First-principles data

[r2SCAN+rVV10] Si32C16O48H32 supercell representing OSG (SiCOH) with one CH2 bridge per three oxygen bridges, reaction Si-C + H2S → Si-SH + H-C of one molecule with one Si-C bond, one bond chosen as representative, 1.84 Å long, coordination 3 O + 1 C at the attacked Si and 2 H + 2 Si at the leaving C, angles to the bond at that C 110°, 110°, 110° (remark: the glass is a bond-switching model; other bonds change too): zero-point correction to the transition-state energy (relative to the free gas and the empty glass) = 0.03 eV
[transition-state theory on PBEsol with r2SCAN+rVV10's prefactor] Fe monomer on Rh(100) (remark: the same calculation in r2SCAN+rVV10 missed its lab check on barriers; the prefactor is assumed, and may be tenfold off): rate per path of exchange with a surface atom (25 °C) = 3.5e-11 s⁻¹, rate per path of exchange with a surface atom (100 °C) = 1.5e-06 s⁻¹, rate per path of exchange with a surface atom (250 °C) = 0.28 s⁻¹, rate per path of exchange with a surface atom (400 °C) = 240 s⁻¹
[PBE0-D3(BJ)//ωB97X-D3(BJ)] encounter complex in the gas-phase protolytic reaction of BBr3 with CH3CH(CH3)OH yielding BBr2OCH(CH3)2 and HBr, spin multiplicity 1 (remark: not checked against measurements): enthalpy at 298 K relative to the separated reactants = -66.7 kJ/mol
[DFT-r2SCAN] rhodium silicide (Pnma, No. 62), diffusion of interstitial Be, short axis b, intermediate axis a, long axis c: Bader charge of Be (at the transition state) = 1.57 e, magnetic moment of Be (at the transition state) = 0 μB, relaxation volume (at the transition state) = 10.5 Å³, shortest Be-Rh distance (at the transition state) = 2.17 Å, shortest Be-Si distance (at the transition state) = 2.17 Å
[HSE06 on r2SCAN geometries] amorphous Ga-Zn oxide (Ga:Zn = 5:1), O atom (bonded to 2 Ga and 1 Zn; 3.36 Å from the defect) at interstitial H (charge -1; as a hydroxyl; nearest metals Ga at 2.4 Å, Ga at 2.6 Å, Ga at 2.7 Å, Zn at 3.0 Å and Ga at 3.2 Å) (remark: such values missed their lab check; a learned potential made the glass; metals trap two of the electrons; the sign means little, as η is near 1): quadrupole coupling C_Q of ¹⁷O = -4.31 MHz
[PBE0-D3(BJ)/SMD//B3LYP-D4] wet-etch step in which aqueous HF breaks the Sn-O bond of Sn(OH)3-OIn(OH)2(H2O) (cluster model of an IGZO- or ITO-type oxide of In, Ga, Zn or Sn), 3 added explicit waters, c(etchant) = 1 mol/L, via initial addition of the new group to the metal (remark: this method missed its lab check; the change with temperature is unreliable; the metal has fewer neighbors than in many solids, so may react far more easily than its film; the metal may hold too few waters; ωB97M-V's barriers on metals are below measured ones; forms with a further bridge, which can be much lower, were left out): log10 of the Eyring rate per bond in s⁻¹ (80 °C, 1 mol/L of etchant) = 5.7
[r2SCAN+rVV10] polar orthorhombic (Pca21) Hf0.5Zr0.5O2 with Eu on 6.25% of the cation sites and compensating vacancies on 1.56% of the O sites, stress-free, one quasi-random Hf15Zr15Eu2O63 cell, uniform polarization reversal with the polar and spacer layers swapping roles: mean travel of the anions relative to the cations = 0.531 Å, effective charge of an anion over its travel = -1.96 e
[DFT-r2SCAN] Σ5 (210)[001] STGB in fcc Ir, normal tension at 0 K, lateral dimensions held fixed, 30-site periodic bicrystal, 3.9 Å narrowest, boundaries 13 Å apart, 450 eV basis cutoff, strain taken against the clean bicrystal's length (remark: not fully relaxed): radius of the largest void, to the nearest nucleus (at 21% strain) = 3.1 Å, largest lateral slip between neighbouring atoms (at 21% strain) = 2.3 Å
[rev-vdW-DF2] bare GaN(10-10), band of the Ga-N stretch of N bonded to three Ga and Hf (one mode per cell) at the reacting site after the step Hf(NMe2)4 → Hf(NMe2)3* + NMe2*, computational cell 1.0 nm² in area (remark: the product may have lower forms): harmonic wavenumber = 518 cm-1
[r2SCAN+rVV10] initially bare GaAs(110), after adsorbing 17.7 F per nm², reaction F(g) → F(surface), 1.35 nm² cell (remark: this method missed its lab check on metals; a rebuilt layer, which a real surface needn't reach): mean reaction energy (from zero up to this coverage) = -4.31 eV
[r2SCAN ΔSCF on r2SCAN+rVV10 geometries] aminated monoclinic HfO2(001) (bridging NH2: 3.8 nm⁻², bridging OH: 3.8 nm⁻²), O atom (bonded to N and Hf of the surface) of adsorbed atomic O, θ = 0.95 nm⁻² (remark: its lab check passed, but had no case like this; the surface is metastable, as it has a lower form; at best metastable, as a reacted form is lower; a bond of the surface opens): core-level O 1s binding energy (from the vacuum level of the adsorbate-free surface, calibrated to one measured line) = 535.71 eV, core-level O 1s binding-energy shift (relative to the substrate's own line) = 1.00 eV, initial-state part of the O 1s shift (relative to the substrate's own line) = 0.06 eV, final-state (screening) part of the O 1s shift (relative to the substrate's own line) = 0.94 eV
[r2SCAN on HSE06 geometries] indium phosphide, complex of a substitutional Se impurity at the P site and an In vacancy (Se(P)–V(In)), charge -1, spin 1/2, about Cs symmetry, nucleus: P with 3 In at 2.55 Å, with the most spin: net spin on the atom (in its Voronoi cell) = 0.710 electrons
[DFT (LDA)] layered hexagonal (held flat) Al0.75Sc0.25N with O on 6.25% of the anion sites and compensating vacancies on 2.08% of the cation sites, clamped to the wurtzite phase's (0001) plane at +1% biaxial strain, one quasi-random Al35Sc12N45O3 cell (remark: not checked against measurements): energy relative to the wurtzite film = 175.9 meV per formula unit
[DFT-HSE06] interstitial H near the GeO2/Ge(111) interface, 5.8 Å into the amorphous GeO2 from interface 1, bonded to 1 O at charge +1, bonded to 1 O at charge -1, Fermi level at the VBM of Ge, against H2 molecules (remark: one site in one model; includes a wider rearrangement of the stack; its depth differs with its charge; not checked against measurements): formation energy (charge +1) = -0.10 eV
[HSE06 on r2SCAN+rVV10 geometries] tetragonal (P42/nmc) ZrO2 with Y on 6.25% of the cation sites and V on 6.25% of the cation sites, stress-free, one quasi-random Zr28Y2V2O64 cell (remark: the same calculation in r2SCAN+rVV10 missed its lab check): energy relative to the polar Pca21 phase = -33.5 meV per formula unit
[DFT-HSE06] cuprite (cuprous oxide), substitutional Nb impurity at the Cu site (Nb(Cu)) (remark: spin-orbit coupling matters here, and is left out; less sure for a partly filled d or f shell): transition level above valence band (+1/0) = 0.91 eV, transition level below conduction band (+1/0) = 1.13 eV, transition level above valence band (0/-1) = 1.83 eV, transition level below conduction band (0/-1) = 0.20 eV
[r2SCAN on HSE06 geometries] IGZO (P2/m, No. 10), substitutional Mn impurity at the Ga site (Mn(Ga)), Ga and Zn ordered in rows, charge -1, spin 5/2, about Cs symmetry, nucleus: Ga with 5 O at 1.84 to 2.22 Å, 3.33 Å from the atom with the most spin, mean of 2 alike (remark: the isotropic part lacks core polarization; in a test radical the isotropic part was over 25% off the all-electron value): isotropic ⁶⁹Ga hyperfine coupling a = 12.8 MHz, axial ⁶⁹Ga hyperfine coupling b (A∥ = a + 2b) = 0.50 MHz
[LAK ΔSCF on r2SCAN geometries] gallium zinc oxide (amorphous, 2 Ga per 1 Zn), O atom (neighbours Ga at 1.82 Å (which has 5 O), Ga at 1.82 Å (4 O), Zn at 1.98 Å (4 O); 2.67 Å from the defect) at interstitial H (charge -1; as H on metal; nearest metals Ga at 1.5 Å, Zn at 2.4 Å, Ga at 2.5 Å, Ga at 2.9 Å and Ga at 3.3 Å) (remark: not checked against measurements; a learned potential made the glass; usually not the lowest form at this charge; without the cell's charged background, about 0.2 eV higher per unit of positive charge): core-level O 1s binding-energy shift (relative to its element's mean in the defect-free film) = -0.21 eV
[r2SCAN with semicore states] amorphous In-Ga-Zn oxide (In:Ga:Zn = 2:1:2), O atom (bonded to 2 In and 1 Zn at 1.98 to 2.14 Å), defect-free, quenched sample 6 (remark: such values missed their lab check; a learned potential made the glass): quadrupole coupling C_Q of ¹⁷O = 4.83 MHz
[RPBE on r2SCAN+rVV10 geometries] short-circuited metal-insulator-metal stack (metal: Mo(110), insulator: wurtzite Al0.67Sc0.33N(0001)), 8 cation planes thick, ordered alloy with zigzag chains of the rarer cation, bcc Mo strained to fit the film, abrupt single-domain model, with Al in place of the metal of the electrode's first plane at its top interface (remark: not checked against measurements; an electrode reconstructed): difference between the polarities in the two interfaces' mean electron barrier (polarized up minus down) = 0.09 eV, energy difference between the polarities (polarized up minus down) = 0.07 J/m²
[rev-vdW-DF2] pristine Ni(111), ordered monolayer of the carboxylic acid C12H24O3 (R-COOH → RCOO* + ½ H2, R = 11-hydroxyundecyl), molecules packed at 5.5 per nm², 2 to a cell (remark: this kind of calculation missed its lab check): monolayer thickness (from the uncoated surface's top atom to the molecules', not counting H) = 16.4 Å
[optB88-vdW//rev-vdW-DF2] SiCl3OCH(CH3)2* dissociation into CH3CH(CH3)O* and SiCl3* on the Si/Ti-terminated Ti5Si3(0001) surface (remark: the same calculation in rev-vdW-DF2 missed its lab check; the program warned about an electronic state; only an estimate, as no saddle converged): activation barrier from the adsorbed reactant = 0.95 eV, energy of the transition state relative to the gas-phase reactant = -1.66 eV
[HISS] an O vacancy with 2 N in place of 2 O beside it near the interface of Al2O3 on Si(001), 0.2 Å into the amorphous Al2O3 from interface 1, the upper (001) face of Si against Al2O3 (remark: one site in one model; a metastable level in HSE06; includes a wider rearrangement of the stack; its rebonding leaves an atom further out short of a bond; the same calculation in HSE06 missed its lab check): transition level above valence band of Si (-1/-2) = 0.26 eV
[DFT-r2SCAN] rutile germanium dioxide (P42/mnm, No. 136), substitutional N impurity at the O site (N(O)), charge -1, C2v symmetry, local vibrational mode: the only one (remark: its lab check passed, but had no case like this): harmonic wavenumber = 1000 cm-1, harmonic wavenumber (¹⁵N in place of ¹⁴N at the defect's N) = 972 cm-1, harmonic wavenumber (¹⁸O in place of ¹⁶O at a nearby O) = 996 cm-1
[r2SCAN+rVV10] In_3/4H-SiC(0001) with each topmost Si atom capped by one H, energetically preferred flat adsorption geometry: shortest In-In distance within the cluster = 2.90 Å, shortest distance to a surface H atom = 2.97 Å, net Bader charge on the cluster = 0.09 e, net Hirshfeld spin moment on the cluster = 2.8 μB, adhesion energy against the free cluster frozen in this shape (positive if bound) = 0.39 eV
[PBE0-D3(BJ)//ωB97X-D3(BJ)] gas-phase ligand exchange RhCl3 + Si(CH3)3(N(CH3)2) → Rh(N(CH3)2)Cl2 + SiCl(CH3)3 (remark: not checked against measurements; a ground state's spin is unsure): reaction enthalpy at 298 K = -113.1 kJ/mol
[collision-limit rate theory on r2SCAN-D4//ωB97X-D3(BJ)] the gas-phase protolysis MoH(O)2Cl + H2 → MoH2(O)2 + HCl (remark: the same calculation in ωB97M-V missed its lab check on rates; no saddle was found, and the real rate may be far lower): log10 of an upper bound on the rate constant in cm³ molecule⁻¹ s⁻¹ (100 °C, high-pressure limit) = -29.7, log10 of an upper bound on the rate constant in cm³ molecule⁻¹ s⁻¹ (200 °C, high-pressure limit) = -25.2, log10 of an upper bound on the rate constant in cm³ molecule⁻¹ s⁻¹ (300 °C, high-pressure limit) = -22.3, log10 of an upper bound on the rate constant in cm³ molecule⁻¹ s⁻¹ (400 °C, high-pressure limit) = -20.3
[DLPNO-CCSD(T)/CBS//B3LYP-D4 plus ωB97M-V/SMD solvation] aqueous cleavage of the Si-B bond of SiF3-BH3⁻ (a cluster model of boron-doped silicon) by HF, associative pathway, 3 additional explicit waters, etchant concentration 1 mol/L (remark: this method missed its lab check): Gibbs energy of the reactant complex relative to the separated reactants (25 °C) = 33.7 kJ/mol, Gibbs energy of the first intermediate relative to the separated reactants (adduct, 25 °C) = 87.3 kJ/mol, Gibbs energy of the second transition state relative to the separated reactants (H transfer, 25 °C) = 123.6 kJ/mol, Gibbs energy of the second intermediate relative to the separated reactants (adduct, 25 °C) = -14.5 kJ/mol, Gibbs energy of the third transition state relative to the separated reactants (Si-B breaks, 25 °C) = 11.0 kJ/mol, Gibbs energy of the product complex relative to the separated reactants (25 °C) = -49.1 kJ/mol
[B3LYP-D4/C-PCM with no outer waters] monoanion [Y(C2O4)2(H2O)4]⁻ in water solution, dodecahedral, singlet, ligand bound by 4 carboxyl O; ligand, in any protonation state: oxalate: shortest bond length from Y to the ligand's carboxyl O = 2.315 Å, longest bond length from Y to the ligand's carboxyl O = 2.345 Å, shortest bond length from Y to water = 2.438 Å, longest bond length from Y to water = 2.461 Å
[ωB97M-V/SMD//B3LYP-D4 with no outer waters] aqueous conversion of [Zn(C2H6O7P2)(H2O)4] (octahedral, singlet, ligand bound by 2 phosphoryl O, protonated at alcohol O and phosphoryl O ×2) to [Zn(C2H6O7P2)(H2O)4] (trigonal bipyramidal, singlet, ligand bound by 1 phosphoryl O, protonated at alcohol O and phosphoryl O ×2), ligand, in any protonation state: 1-hydroxyethane-1,1-diphosphonate (remark: not checked against measurements): standard Gibbs energy change at 25 °C = 21.3 kJ/mol
[r2SCAN+rVV10//rev-vdW-DF2] AlH(CH3)F* dissociation into AlHF* and CH3* on the Al/Ru-terminated RuAl(110) surface (remark: this method puts whole depositions too far uphill; the slab's lower magnetic state isn't used): reaction energy (each species adsorbed separately) = -0.33 eV
[r2SCAN ΔSCF on r2SCAN+rVV10 geometries] clean AlN(10-10), C atom (in C4H12N2Sn; bonded to 3 H and N; C-N 1.47 Å; one of 2 alike) of reacted Sn(NMe2)4 (split into C4H12N2Sn (on Al and N), C2H6N (on Al and N) and C2H6N (on Al)), θ = 0.59 nm⁻² (remark: its lab check passed, but had no case like this; other products may be lower): core-level C 1s binding energy (from the vacuum level of the adsorbate-free surface, calibrated to one measured line) = 290.29 eV